near-interface Si vacancy in SiO2/Si0.75Ge0.25(110) with the Si0.75Ge0.25 strained to match Si, 2.9 Å into the Si0.75Ge0.25 from interface 1, at a site bonded to 2 Ge + 2 Si by TASK (remark: one site in one model; one charge is only metastable; includes a wider rearrangement of the stack; its rebonding leaves an atom further out short of a bond; not converged with the cell's size; the same calculation in HSE06 missed its lab check) -> Et − Ev (+1/0), Si0.75Ge0.25 -0.39 eV